1. SrFe₂O₄ (Cmcm, #63): r²SCAN+U magnetic moment 0.0 μB per atom
2. KCr₂F₆ (Fm-3m, #225): r2SCAN magnetic moment 0.8 μB per atom